Q: What does DFT (PBEsol) give for CaSi2 (P6/mmm) (on the lattice of BaSi2) (remark: doubtful)?
A: The Fermi velocity averaged over the Fermi surface is 7.484 10⁵ m/s.

Q: What does DFT-LDA give for SrCN$_2$ (R$\bar{3}$m)?
A: The Fermi velocity averaged over the Fermi surface is 3.585 10⁵ m/s.

Q: What does r2SCAN meta-GGA give for hcp Co (remark: doubtful)?
A: The Fermi velocity averaged over the Fermi surface is 3.623 10⁵ m/s.

Q: What does r2SCAN meta-GGA give for NaCl-type CeO?
A: The Fermi velocity averaged over the Fermi surface is 2.090 10⁵ m/s, the isotropic shear modulus μ (Hill approximation) is 84.61 GPa, the VRH Young's modulus is 215.5 GPa, the second-order elastic constant C$_{11}$ is 344.5 GPa, the second-order elastic constant C$_{12}$ is 65.63 GPa and the second-order elastic constant C$_{44}$ is 59.83 GPa.

Task: estimate the r²SCAN+D3(BJ) result for CuSnO$_2$ (P4mm).
Answer: Fermi velocity averaged over the Fermi surface 4.342 10⁵ m/s

Q: What does r²SCAN+D3(BJ)-ATM give for SnGaAs$_2$ (R$\bar{3}$m) (7.5 GPa) (remark: doubtful)?
A: The Fermi velocity averaged over the Fermi surface is 10.59 10⁵ m/s.

Q: What does DFT (PBE) give for Al$_3$Rh (P4/mmm) (remark: doubtful)?
A: The Fermi velocity averaged over the Fermi surface is 7.208 10⁵ m/s.

Q: What does rev-vdW-DF2 give for Sn$_2$CGe (P$\bar{6}$m2) (remark: doubtful)?
A: The Fermi velocity averaged over the Fermi surface is 4.579 10⁵ m/s.

Q: What does DFT (PBE) give for Hg$_2$La (P6/mmm) (remark: doubtful)?
A: The Fermi velocity averaged over the Fermi surface is 5.557 10⁵ m/s.

Task: estimate the DFT (PBEsol) result for LaSi2 (P6/mmm) (remark: doubtful).
Answer: Fermi velocity averaged over the Fermi surface 5.291 10⁵ m/s

Task: estimate the PW91 result for GaInNSb (R3m) (remark: doubtful).
Answer: Fermi velocity averaged over the Fermi surface 4.365 10⁵ m/s

Q: What does AM05 give for NaTiNBr (R3m)?
A: The Fermi velocity averaged over the Fermi surface is 1.519 10⁵ m/s and the highest spin magnetic moment among all atomic sites is 0.834 μB.

Task: estimate the DFT (PBEsol) result for SnEuN$_2$ (P3m1) (+0.8% (0001) biaxial strain).
Answer: Fermi velocity averaged over the Fermi surface 0.885 10⁵ m/s and highest spin magnetic moment among all atomic sites 6.446 μB

Q: What does r²SCAN+rVV10 give for NbTaP$_2$ (Pmm2) (remark: doubtful)?
A: The Fermi velocity averaged over the Fermi surface is 3.692 10⁵ m/s.

Task: estimate the DFT-LDA result for CdSe (Fm$\bar{3}$m).
Answer: Fermi velocity averaged over the Fermi surface 4.739 10⁵ m/s, isotropic shear modulus μ (Hill approximation) 33.84 GPa, VRH Young's modulus 88.90 GPa, second-order elastic constant C$_{11}$ 139.4 GPa, second-order elastic constant C$_{12}$ 49.49 GPa and second-order elastic constant C$_{44}$ 27.95 GPa
In the lab, CdSe (P63mc) shows a shear modulus of 15.3 GPa and a Young's modulus of 42 GPa.

Q: What does PBE+D3 give for α-Mg (remark: doubtful)?
A: The Fermi velocity averaged over the Fermi surface is 9.174 10⁵ m/s.

Task: estimate the WC result for Pt$_2$AgNi (R$\bar{3}$m) (same cell size and shape as NiAgCu$_2$).
Answer: Fermi velocity averaged over the Fermi surface 3.675 10⁵ m/s, spin polarization near the Fermi level -53.83 % and highest spin magnetic moment among all atomic sites 0.680 μB

Task: estimate the DFT-LDA result for Cu$_3$Pt (Pm$\bar{3}$m) (remark: doubtful).
Answer: Fermi velocity averaged over the Fermi surface 5.217 10⁵ m/s

Q: What does PBE+D3 give for CaGe2 (Cmmm) (remark: doubtful)?
A: The Fermi velocity averaged over the Fermi surface is 7.407 10⁵ m/s.

Q: What does r2SCAN meta-GGA give for δ-NbN?
A: The Fermi velocity averaged over the Fermi surface is 8.988 10⁵ m/s.

Q: What does DFT (PBE) give for SiAl2 (P-3m1) (on the lattice of GaAl2) (remark: doubtful)?
A: The Fermi velocity averaged over the Fermi surface is 12.37 10⁵ m/s.

Q: What does DFT (PBEsol) give for B2 CoAl (Pm-3m) (remark: doubtful)?
A: The Fermi velocity averaged over the Fermi surface is 2.910 10⁵ m/s.

Q: What does DFT (PBEsol) give for Bi$_3$La (Pm$\bar{3}$m) (remark: doubtful)?
A: The Fermi velocity averaged over the Fermi surface is 8.164 10⁵ m/s.

Q: What does DFT (PBEsol) give for γ′-Co$_3$Ti (16 GPa)?
A: The Fermi velocity averaged over the Fermi surface is 2.571 10⁵ m/s.

Task: estimate the DFT (PBE) result for GaLaGe (P$\bar{6}$m2).
Answer: Fermi velocity averaged over the Fermi surface 4.245 10⁵ m/s

Q: What does RPBE give for CdLa$_2$Si (Amm2)?
A: The Fermi velocity averaged over the Fermi surface is 1.969 10⁵ m/s.

Q: What does DFT-LDA give for ZnCoO$_2$ (P3m1) (-3% (0001) biaxial strain) (remark: not the ground state)?
A: The Fermi velocity averaged over the Fermi surface is 1.374 10⁵ m/s, the spin polarization near the Fermi level is -43.50 %, the highest spin magnetic moment among all atomic sites is 2.183 μB and the mean in-plane stress σ$_∥$ (positive = tensile) is -6.019 GPa.

Q: What does DFT (PBE) give for B1 CeS?
A: The Fermi velocity averaged over the Fermi surface is 1.227 10⁵ m/s, the isotropic shear modulus μ (Hill approximation) is 52.00 GPa, the VRH Young's modulus is 129.9 GPa, the second-order elastic constant C$_{11}$ is 231.9 GPa, the second-order elastic constant C$_{12}$ is 13.73 GPa and the second-order elastic constant C$_{44}$ is 30.06 GPa.

Task: estimate the PW91 result for InSbPAs (Pmm2) (remark: doubtful).
Answer: Fermi velocity averaged over the Fermi surface 6.374 10⁵ m/s

Task: estimate the DFT (PBE) result for L11 CuNi.
Answer: Fermi velocity averaged over the Fermi surface 3.536 10⁵ m/s

Q: What does optB86b-vdW give for NiAs-type ZrTe (P63/mmc) (remark: doubtful)?
A: The Fermi velocity averaged over the Fermi surface is 3.388 10⁵ m/s.

Task: estimate the DFT (PBEsol) result for TaNbAsP (Imm2) (+0.8% biaxial strain in the (001) plane) (remark: doubtful).
Answer: Fermi velocity averaged over the Fermi surface 3.227 10⁵ m/s